| Compound | Space group | System | Theory | Remark | Result |
|---|---|---|---|---|---|
| Ga2AgCo2 | P-3m1, no. 164 | - | LAK | - | net magnetization 0.6 Bohr magnetons per atom |
| ZnNbTi2 | Fm-3m, no. 225 | - | DFT-r2SCAN | - | λep 0.787; electronic mean free path at T = 300 K 2.128 nm |
| CaGe3S4 | Pm, no. 6 | (010)-plane biaxial strain: +1.2% | evGW0@r2SCAN | - | computed energy band gap 1.1 eV |
| YSi2NbO8 | I-4m2 | - | DFT-r2SCAN | - | mass density 4.581 g/cm³; mean distance to the closest neighbouring atom 1.716 Å; length of lattice vector a 6.682 Å; unit-cell edge length c 5.942 Å; mean distance between the yttrium site and the 8 closest atoms 2.286 Å |
| Ag2Pt4Mg2B | I4/mmm, no. 139 | - | PET-OMAD-S (machine-learned potential) | - | E_form -0.5 eV atom⁻¹ |
| AlCuY | C2/m, no. 12 | - | DFT-r2SCAN | - | E_form -0.5 eV atom⁻¹ |
| Mo2SrSi2C | P4/mmm, no. 123 | +3.6% shear, axes [100] and [001] | PET-OMAD-S (machine-learned potential) | - | min. optical phonon freq. at Γ (imag. as negative) 139.4 cm⁻¹ |
| Mg5S4Te | I-4m2 | - | DFT-r2SCAN | without LO-TO splitting | top zone-centre optical mode 390 cm⁻¹ |